[r2SCAN+D3(BJ)-ATM] Zr4C3O (space group R-3m): D(E) averaged from about 0.2 eV below to about 0.2 eV above E_F = 0.320 states/eV per atom
[r2SCAN+rVV10] Hf₂Mo₂C₃ (space group R3̄m): D(E) averaged from about 0.2 eV below to about 0.2 eV above E_F = 0.504 states/eV per atom
[r2SCAN] Pt₂AgAuGa₄ (space group Pm), under biaxial strain of +1% in the (010) plane: D(E) averaged from about 0.2 eV below to about 0.2 eV above E_F = 0.238 states/eV per atom, total energy per atom referenced to zero strain = 1.359 meV atom⁻¹, average in-plane stress (tensile positive) = 1.285 GPa
[r2SCAN] Ta₃Nb₂Rh (space group P4/mmm): D(E) averaged from about 0.2 eV below to about 0.2 eV above E_F = 0.779 states/eV per atom
[HSE06] YC (space group F4̄3m): D(E) averaged from about 0.2 eV below to about 0.2 eV above E_F = 0.860 states/eV per atom, avg. Fermi velocity v_F = 4.220 10⁵ m/s, energy per atom referenced to the Cmcm structure = 616.6 meV atom⁻¹
[PBEsol] Ni3AgCuGa3 (space group Pmm2), at 12 GPa: D(E) averaged from about 0.2 eV below to about 0.2 eV above E_F = 0.455 states/eV per atom
[optB86b-vdW] Cu₃Al₅ (space group C2/m): D(E) averaged from about 0.2 eV below to about 0.2 eV above E_F = 0.323 states/eV per atom
[LDA] Y4HfRh5 (space group P4/mmm): D(E) averaged from about 0.2 eV below to about 0.2 eV above E_F = 0.500 states/eV per atom
[r2SCAN+rVV10] Cr₃Pd (space group Pm3̄n), at the lattice parameters of V₃Pd (remark: doubtful): D(E) averaged from about 0.2 eV below to about 0.2 eV above E_F = 0.723 states/eV per atom
[HSE06] SnReS₄ (space group C2/m): D(E) averaged from about 0.2 eV below to about 0.2 eV above E_F = 0.134 states/eV per atom, near-E_F spin polarization = 51.10 %, maximum local spin moment = 2.026 Bohr magnetons
[PBEsol] Pd₂AuBi₄ (space group R3̄m), under 1 GPa pressure: D(E) averaged from about 0.2 eV below to about 0.2 eV above E_F = 0.387 states/eV per atom
[LDA] CoIrAl (space group F-43m): D(E) averaged from about 0.2 eV below to about 0.2 eV above E_F = 0.760 states/eV per atom, avg. Fermi velocity v_F = 3.267 10⁵ m/s, near-E_F spin polarization = -64.11 %, maximum local spin moment = 1.715 Bohr magnetons
[mBEEF] WAs (space group Pnma), on the lattice of WP: D(E) averaged from about 0.2 eV below to about 0.2 eV above E_F = 0.344 states/eV per atom
[r2SCAN] La₂Ni₄ZnAl₃ (space group P4̄m2): D(E) averaged from about 0.2 eV below to about 0.2 eV above E_F = 0.769 states/eV per atom
[PBEsol] D022 ZrAl₃: D(E) averaged from about 0.2 eV below to about 0.2 eV above E_F = 0.345 states/eV per atom, avg. Fermi velocity v_F = 5.898 10⁵ m/s, isotropic shear modulus μ (Hill approximation) = 87.14 GPa, isotropic Young's modulus in the Voigt–Reuss–Hill (VRH) scheme = 206.1 GPa, elastic constant C11 = 194.1 GPa, elastic constant C12 = 91.87 GPa [expt.: ZrAl3 (tetragonal, I4/mmm): Young's modulus = 196 GPa]
[LDA] CuAl2Se4 (space group R-3m) (remark: doubtful): D(E) averaged from about 0.2 eV below to about 0.2 eV above E_F = 0.318 states/eV per atom
[PBEsol] Sb₂RuFeO₆ (space group Cm): D(E) averaged from about 0.2 eV below to about 0.2 eV above E_F = 0.661 states/eV per atom, near-E_F spin polarization = -35.10 %, maximum local spin moment = 3.669 Bohr magnetons
[r2SCAN+SOC] CdCoO₂ (space group P4/mmm): D(E) averaged from about 0.2 eV below to about 0.2 eV above E_F = 0.224 states/eV per atom, maximum local spin moment = 2.685 Bohr magnetons, highest atom-resolved orbital moment m_L in absolute value = 0.027 Bohr magnetons
[HSE06] Zr₂MoC₂ (space group P6̄m2): D(E) averaged from about 0.2 eV below to about 0.2 eV above E_F = 0.286 states/eV per atom
[r2SCAN] Ba₄RhP (space group C2/m), biaxially strained by +1.6% in the (001) plane, cell otherwise fixed: D(E) averaged from about 0.2 eV below to about 0.2 eV above E_F = 0.605 states/eV per atom, total energy per atom referenced to zero strain = 1.423 meV atom⁻¹, average in-plane stress (tensile positive) = 0.401 GPa
[r2SCAN] MnMoPtNi (space group Pmmm), at the lattice parameters of VMoPtNi (remark: doubtful): D(E) averaged from about 0.2 eV below to about 0.2 eV above E_F = 0.586 states/eV per atom, avg. Fermi velocity v_F = 2.921 10⁵ m/s, near-E_F spin polarization = -43.38 %, maximum local spin moment = 3.131 Bohr magnetons
[r2SCAN+rVV10] Mg4Sc5Ni (space group P4/mmm), +1% uniaxial strain along [001]: D(E) averaged from about 0.2 eV below to about 0.2 eV above E_F = 0.838 states/eV per atom, total energy per atom referenced to zero strain = 0.260 meV atom⁻¹, σ (uniaxial, tension positive) = 0.400 GPa
[PBEsol+SOC] Mn₅Fe₃ (space group Cmmm): D(E) averaged from about 0.2 eV below to about 0.2 eV above E_F = 1.504 states/eV per atom, maximum local spin moment = 0.001 Bohr magnetons
[BEEF-vdW] SrCo₂O₃ (space group Cmmm): D(E) averaged from about 0.2 eV below to about 0.2 eV above E_F = 0.900 states/eV per atom, near-E_F spin polarization = -70.89 %